Computed values

With r²SCAN, we obtain for F5GdPb in No. 15 a net magnetic moment of 1.00 μB per atom.
Calculations on Br8CsOsRb2 in No. 2 with r2SCAN+rVV10 yield a net magnetic moment of 0.00 μB per atom.
With r²SCAN, we obtain for Co2TeY2 in No. 194 a net magnetic moment of 0.00 μB per atom.
With r²SCAN, we obtain for EuO6ReSr2 in No. 14 a net magnetic moment of 0.80 μB per atom.
With r2SCAN+U, we obtain for Mg14MnTiO16 in Pmmm a net magnetic moment of 0.00 μB per atom.
Calculations on Lu2Ni17 in P63/mmc with r²SCAN yield a net magnetic moment of 0.47 μB per atom. In experiments on it, the saturation moment per atom is 0.263 μB (possible nickel contamination, not corrected).
With r²SCAN, we obtain for Ba2C2F3GdO6 in No. 60 a net magnetic moment of 0.50 μB per atom.
Calculations on MnOs3Zr2 in No. 166 with r²SCAN yield a net magnetic moment of 0.39 μB per atom.